Calculated properties

Ti₂AlC [P6₃/mmc], Ge atom occupying a Ti lattice site by r2SCAN meta-GGA => q_Bader(Ge) 0.27 e, μ(Ge) 0 μ_B, relaxation volume -2.0 Å^3, closest Ge-C contact 2.17 Å
amorphous In-Zn oxide (In:Zn = 1:2), O atom (bonded to 2 In and 2 Zn; 2.92 Å from the defect) (the higher in coupling of 2 such) at an O vacancy (charge +2; the missing O was bonded to 2 In and 2 Zn; nearest metals Zn at 2.3 Å, Zn at 2.3 Å, In at 2.7 Å, In at 3.0 Å and Zn at 3.0 Å) by LAK on r2SCAN geometries (remark: such values missed their lab check; a learned potential made the glass; the sign means little, as η is near 1) => C_Q(¹⁷O) -1.19 MHz
adsorbed SiH₃CH₃ on the mixed Ru/Si-terminated (110) surface of CsCl-type RuSi with a precoverage of 14.4 Si atoms per nm², cell cross-section 0.97 nm^2 by RPBE//rev-vdW-DF2 (remark: the same calculation in rev-vdW-DF2 missed its lab check on clean surfaces) => binding energy to the surface (negative if bound) 0.13 eV
single Sb atom adsorbed at the B step edge (triangular microfacet) of Pt(111) by r2SCAN+rVV10 (remark: the slab's magnetism may be an artefact) => energy change on moving from the terrace to the foot of the step -0.489 eV
wurtzite AlN [P6₃mc], pair made of a Hf atom occupying an Al lattice site and a Mg atom occupying an Al lattice site, charge +1, spin 1/2, about Cs symmetry, nucleus: Al with 4 N at 1.89 to 1.90 Å, 2.85 Å from the atom with the most spin by PBEsol on HSE06 geometries (remark: the isotropic part lacks core polarization) => ²⁷Al isotropic hyperfine coupling constant 4.09 MHz, ²⁷Al dipolar hyperfine coupling b (A∥ = a_iso + 2b) 0.32 MHz
Ru(cymene)(tmm) adsorbed on Ru(0001) precovered with 10.1 H per nm², 1.59 nm² cell, cymene: p-cymene, tmm: trimethylenemethane by r2SCAN+rVV10//rev-vdW-DF2 (remark: the same calculation in rev-vdW-DF2 missed its lab check on clean surfaces; the search may have missed a lower arrangement of the layer) => change in adsorption energy relative to the clean surface (positive = weaker binding) 0.48 eV
cyclo[C(CH)CCCHCH]* → CHC(C)CHCHC* on Al-terminated Ni₂Al₃(10-11) by r2SCAN+rVV10//rev-vdW-DF2 (remark: the same calculation in rev-vdW-DF2 missed its lab check; the saddle has no imaginary mode on a rigid slab; the barrier may be too low, as DFT didn't follow the whole path) => activation energy from the adsorbed reactant 1.25 eV
Zn2SnO4 [P4122], Ir on Sn's site by DD-RSH-CAM => ZPL energy for hole capture by the 0 charge state 2.44 eV, lattice relaxation energy for hole capture by the 0 charge state 0.86 eV, average vibrational quantum for hole capture by a center of charge 0 68 meV, lower bound to the Huang-Rhys S factor for hole capture at a centre in charge state 0 12.7, classical energy barrier for hole capture by multiphonon emission at charge 0 0.72 eV, vertical emission energy for radiative hole capture by the 0 state 1.58 eV
pristine GaN(10-10), ordered monolayer of the carboxylic acid C13H23F3O2 (R-COOH → RCOO* + H*, R = 12,12,12-trifluorododecyl, H* on a surface anion), molecules packed at 2.43 per nm², 2 to a cell by r2SCAN+rVV10 on rev-vdW-DF2 geometries (remark: not checked against measurements) => energy of reaction per attached molecule starting from the unfunctionalised substrate and the gas (negative if downhill) -4.64 eV
Zr(NEtMe)4 adsorbed on Ge(100)-(2×1), with one OH and one H on each dimer, and every OH on the same side of the row, coverage 0.39 per nm², reacted: ZrC12H33N4 (with H from the surface, on O) by ωB97M-V//r2SCAN+rVV10 (remark: not checked against measurements; other products may be lower) => reactive adsorption energy relative to the gas-phase molecule (negative = exothermic) -2.79 eV
hydroxylated m-ZrO₂(001) with 7.5 bridging OH/nm², band of the bend of OH bonded to two Zr (the 3rd highest in wavenumber of 3 such; 2 modes per cell) at the reacting site before the step O-H* + HfCl4 → O-HfCl3* + HCl, supercell cross-section 1.1 nm² by r2SCAN+rVV10 (remark: such values missed their lab check in r2SCAN+rVV10; less sure, as it couples to atoms that were held) => harmonic vibrational frequency of the band's lowest mode 576 cm⁻¹, position of the band's highest-lying mode in the harmonic approximation 593 cm⁻¹
β-Si₃N₄(0001) slab capped with 6.0 NH₂/nm² and 6.0 NH/nm², etch step (*N)2(*NH)Si(OCH3) + H2O(g) → (*N)2(*NH)Si(OH) + CH3OH(g) (H2O replacing OCH3), supercell cross-section 1.50 nm² by HSE06-D3(BJ)//r2SCAN+rVV10 with a CCSD(T) cluster correction (remark: r2SCAN+rVV10 missed its lab check on barriers; a lower path may exist) => activation energy from the adsorbed state 2.71 eV, transition state energy ETS referenced to the free reactants 2.24 eV, reverse barrier from the adsorbed products 3.00 eV
CH₃CH₂I on PF₃-precovered Rh(111) (3.0 PF₃/nm²), cell cross-section 1.01 nm^2 by rev-vdW-DF2 (remark: this method missed its lab check on clean surfaces) => binding energy to the surface (negative if bound) -1.43 eV, change in adsorption energy relative to the clean surface (positive = weaker binding) -0.09 eV
zinc-blende GaAs [F-43m], Ta at an interstitial site, net charge: +2, unpaired electrons: 3, free-carrier scattering omitted by PBEsol (partly with r2SCAN force constants) + T-matrix and Boltzmann transport (remark: the same calculation in r2SCAN missed its lab check on dopants that give free carriers; the defect's scattering is probably a little low; leaves out scattering by the defect's spin or reorientation) => lattice thermal conductivity at 300 K for a defect concentration of 1 × 10¹⁷ cm⁻³ 35.9 W/m-K, 300 K lattice thermal conductivity at a defect density of 1E18 cm-3 35.4 W/m-K, κL at 300 K with 1 × 10¹⁹ defects/cm³ 31.3 W/m-K, phonon thermal conductivity at 300 K and a defect density of 1 × 10²⁰ cm⁻³ 18.4 W/m-K, phonon thermal conductivity at 300 K and a defect density of 1 × 10²¹ cm⁻³ 7.00 W/m-K
the reaction CH3CH2CH3* → CH3CH2CH2* + H* on Al/Cu-terminated η2-CuAl(001) (axes b < c < a) by optB88-vdW//rev-vdW-DF2 (remark: the same calculation in rev-vdW-DF2 missed its lab check) => activation energy from the adsorbed reactant 1.42 eV, TS energy vs. gas-phase reactant 1.04 eV
Si_Al with added H near the a-Al₂O₃/a-InGaZnO₄ interface, 0.9 Å into the a-Al₂O₃ from interface 1 by r2SCAN meta-GGA (remark: one site in one model; the passivant doesn't stay bonded at the defect; not checked against measurements) => dissociation energy for release of a free H atom, EF = E_VBM of a-InGaZnO₄ 4.69 eV, binding energy with respect to atomic H (positive = exothermic binding) at EF = EV + Eg/2 of amorphous InGaZnO₄ 3.93 eV, binding energy Eb referenced to an isolated H atom, positive for a bound state, for the Fermi level at the conduction band minimum of amorphous InGaZnO₄ 3.18 eV
(010) surface of YF₃, ligand transfer F* + Sn(acac)2 → acac* + SnF(acac), which hands acac to a top Y atom (originally bonded to 8 F), 1.66 nm^2 surface supercell by RPBE//r2SCAN+rVV10 (remark: not checked against measurements) => reactant adsorption energy before reaction (negative means binding) 0.81 eV, overall reaction energy, separated reactants to separated products 0.38 eV, reaction energy before product desorption, relative to the separated reactants 0.64 eV, energy change on desorption of the gaseous product -0.26 eV, ΔEr between separated reactants and separated products, surface in its lowest-lying structure found 0.18 eV
pristine Ir(111) slab, band of the antisymmetric Ga-C stretch of CH3 bonded to Ga (one mode per cell) at the reacting site after the step GaMe3 → GaMe2* + Me*, supercell cross-section 1.0 nm² by rev-vdW-DF2 (remark: the product may have lower forms) => average length of the bonds undergoing the stretching vibration 2.004 Å
a-In-Zn-O (cation ratio In:Zn = 1:5), O atom (bonded to 1 In and 3 Zn at 1.94 to 2.17 Å), pristine structure from quench run 5 by HSE06 on r2SCAN geometries (remark: such values missed their lab check; a learned potential made the glass) => C_Q(¹⁷O) 2.03 MHz
initially bare amorphous InGaZnO₄, with O replaced by 2 F at 7.7 per nm², recoil ejection of InF from the surface, kick along the outward normal to the group InF as a whole with ligands that it shared with its neighbours, which has 2 In-O, 3 In-F and 1 F-Zn bonds to the surface and whose In lies 1.78 Å below the highest atom, 1.16 nm² cell at 0 K, one trajectory after a recoil of 9.486 eV by r2SCAN molecular dynamics (remark: may be off, as the trajectory didn't conserve energy well; a learned potential made the glass) => potential energy gain after 15.22 fs 1.14 eV, potential energy gain after 31.8 fs 2.19 eV, potential energy gain after 48.55 fs 3.69 eV, potential energy gain after 66.69 fs 4.42 eV, potential energy gain after 90.94 fs 5.03 eV, potential energy gain after 121.6 fs 6.48 eV
Ga₂O₃ with an amorphous structure, Ga atom (bonded to 4 O at 1.84 to 1.93 Å), pristine structure from quench run 5 by r2SCAN meta-GGA (remark: such values missed their lab check; a learned potential made the glass) => NQCC C_Q for Ga-71 -16.1 MHz, electric field gradient asymmetry parameter 0.71
unsupported (211) nanosheet comprising 5 cationic layers of antipolar Pbca-HfO₂, hkl in the 10.0 × 5.2 × 5.0 Å cell setting, 3 HF/89 Å² adsorbed on each face by r2SCAN+rVV10 (remark: not checked against measurements) => average bond length d_avg of F at the surface (cation coordination number 1) 1.98 Å, average partial charge (Bader) on surface F attached to 1 cation -0.74 e, mean surface M–(μ_3-O) bond distance 2.13 Å, mean net Bader charge of surface O coordinated to 3 metal atoms -1.31 e, mean surface M–(μ_4-O) bond distance 2.16 Å, mean net Bader charge of surface O coordinated to 4 metal atoms -1.34 e
amorphous In-Ga oxide (In:Ga = 3:1), O atom (bonded to 1 In and 2 Ga; 2.79 Å from the defect) at interstitial H (charge -1; as H on metal; nearest metals Ga at 1.6 Å, In at 2.4 Å, In at 3.1 Å, In at 3.3 Å and Ga at 3.6 Å) by r2SCAN meta-GGA (remark: not checked against measurements; a learned potential made the glass; usually not the lowest form at this charge; includes a lasting rearrangement of the glass; without the cell's charged background, about 0.2 eV higher per unit of positive charge; with the core hole its sign may differ) => initial-state O 1s core-level binding energy shift relative to the O average in the defect-free film 0.38 eV, initial-state O 1s core-level shift (CLS) from the same atom's binding energy in the pristine structure -0.13 eV
reaction SiH₄* + I* → SiH₃* + HI* on the Si/Ti-terminated Ti₅Si₃(0001) surface by r2SCAN+rVV10//rev-vdW-DF2 (remark: the same calculation in rev-vdW-DF2 missed its lab check; run without spin, with rev-vdW-DF2's change with spin added; the program warned about an electronic state; a much lower path may exist; the path's real top is probably higher; only an estimate, as no saddle converged) => E_act vs. separately adsorbed reactants 3.38 eV